Q: What does PBEsol give for Pca2_1 Hf0.5Zr0.5O2:(Gd,Sc) with 3.12% Gd and 3.12% Sc on the cation sublattice and 1.56% charge-compensating V_O on the O sublattice (fully relaxed, one Hf15Zr15GdScO63 SQS, uniform switching through the tetragonal P4_2/nmc structure) (remark: not checked against measurements)?
A: The polarisation switching barrier is 40.2 meV per formula unit, the energy of the switched state relative to the initial state, with the dopant sites unchanged is 11.7 meV per formula unit and the half of the polarisation reversal 2P_s along the c-axis is 49.1 μC/cm².

Q: What does HSE06 on r2SCAN+rVV10 geometries give for silicon-doped ZrO2 in the polar Pca2_1 phase, Si on 6.25% of cation sites ((001) film, -2% biaxial strain, one Zr30Si2O64 SQS, lowest-barrier unconstrained switching path found, 32 f.u.) (remark: not checked against measurements; the path passes a structure below both polar states)?
A: The polarisation switching barrier is 3.0 meV per formula unit.

Q: What does HSE06 on r2SCAN+rVV10 geometries give for w-ZnO:Mg with Mg at 16.7% of cation sites (σ = 0, Zn40Mg8O48 SQS (one configuration), lowest path found for P reversal of 48 f.u., no constraint on the path) (remark: not checked against measurements)?
A: The polarisation switching barrier is 51.7 meV per formula unit.

Task: estimate the PBEsol result for Hf0.5Zr0.5O2 (polar orthorhombic Pca2₁) doped with Ga on 6.25% of the cation sublattice and charge-balanced by vacancies on 1.56% of O sites (ε = -3% (biaxial), (001) film, Hf15Zr15Ga2O63 SQS supercell, uniform P reversal, spacer and polar layers trading places) (remark: not checked against measurements).
Answer: polarisation switching barrier 53.2 meV per formula unit, energy of the switched state relative to the initial state, with the dopant sites unchanged 30.9 meV per formula unit and half of the polarisation reversal 2P_s along the c-axis 55.2 μC/cm²

Q: What does HSE06 on r2SCAN+rVV10 geometries give for cerium-doped Hf0.5Zr0.5O2 in the polar Pca2_1 phase, Ce on 6.25% of cation sites (uniform switching through the tetragonal structure, (111) film, ε_biax = +3%, one quasirandom Hf15Zr15Ce2O64 cell) (remark: not checked against measurements; the tetragonal structure is no minimum here, so the path may pass by others)?
A: The polarisation switching barrier is 11.4 meV per formula unit.

Q: What does PBEsol give for Sc-doped wurtzite AlN with Sc on 50% of cation sites, filling adjacent (0001) planes one after another (unstressed, Al24Sc24N48 simulation cell, polarization switching of 48 f.u. along the lowest unconstrained path identified) (remark: not checked against measurements; the path passes a structure below both polar states; its saddle is one of uniform reversal)?
A: The polarisation switching barrier is 20.1 meV per formula unit.

Task: estimate the HSE06 on r2SCAN+rVV10 geometries result for polar orthorhombic (Pca21) HfO2 with La on 3.12% of the cation sites, Sc on 3.12% of the cation sites and compensating vacancies on 1.56% of the O sites (stress-free, one quasi-random Hf30LaScO63 cell, uniform polarization reversal with oxygen crossing the cation planes, through Pbcm) (remark: not checked against measurements).
Answer: polarisation switching barrier 183.9 meV per formula unit

Task: estimate the r2SCAN+rVV10 result for ZrO2 (polar orthorhombic Pca2₁) doped with Sc on 6.25% of the cation sublattice and charge-balanced by vacancies on 1.56% of O sites ((001) film, -2% biaxial strain, one Zr30Sc2O63 SQS, lowest-barrier unconstrained switching path found, 32 f.u.) (remark: not checked against measurements; the path passes a structure below both polar states).
Answer: polarisation switching barrier 26.1 meV per formula unit